[PBEsol] orthorhombic MnGe2SeTe2 in Immm, no. 71 (remark: not the ground state): E_f = -0.08 eV atom⁻¹